Simulation summary

| crystal | symmetry | theory | shear modulus [GPa] | Young's modulus [GPa] | Poisson's coefficient ν | ρ [g/cm³] | incompressibility K [GPa] | A<sub>U</sub> |
|---|---|---|---|---|---|---|---|---|
| K2RuONCl5 | Pnma | r2SCAN | 6.5 | 17.1 | 0.32 | 2.68 | 14.9 | 0.54 |